| crystal | symmetry | system | functional | net spin moment [μ_B/atom] |
|---|---|---|---|---|
| (110) Al3Fe4Ta surface | P4/mmm, no. 123 | film 6.2 angstroms in thickness | PBEsol | 0.6 |
| (100) CoEuGe3 surface | I4mm, no. 107 | film 6.4 angstroms in thickness | PBEsol | 1.4 |
| FeCo3Pd2 | P-3m1 | (10-10) surface, 6.8 Å film | PBEsol | 1.5 |
| Co4Ir3 | R-3m, no. 166 | - | LDA | 0.9 |